Mg2Hg2STe3 (R3m)
functional: MACE-MPA-0 (machine-learned potential)
bulk modulus: 37 GPa

VAu2 (I4/mmm)
functional: DFT (PBEsol)
remark: not the ground state
softest optical mode frequency at q = 0 (negative if unstable): 126.8 cm^-1

LiSrSb (P63/mmc)
functional: r2SCAN meta-GGA
CBM effective mass: 0.38 m_e

cubic Hf3N4 (I-43d)
functional: QSGW
theoretical VBM–CBM gap: 2.05 eV
experiment: band gap 1.8 eV (cubic Th3P4 type, nearly direct; spectroscopy combined with theory, soft X-ray spectroscopy)

Ba4YLu3O10 (C2)
functional: r2SCAN meta-GGA
CBM effective mass: 0.53 m_e

Ba8ZnCd3 (C2/m)
functional: r2SCAN meta-GGA
average DOS within approximately ±0.4 eV of the Fermi level: 0.956 states/eV per atom
max. Γ phonon freq. (computed cell): 89.24 cm^-1
mixing enthalpy with respect to I4/mmm Ba2Zn and I4/mmm Ba2Cd: 2.861 meV/atom

LaAgOSe (P4/nmm)
functional: DFT (PBEsol)
Debye temperature derived from elastic moduli: 283.0 K

3R-InSe, +4.5% [1-100]/[0001] shear strain
functional: rVV10
remark: without LO-TO splitting
top zone-centre optical mode: 211 cm^-1
experiment: unstrained InSe (γ (3R), R3m): highest zone-centre phonon 225 cm⁻¹ (single crystal, A1 nonpolar mode, Raman scattering)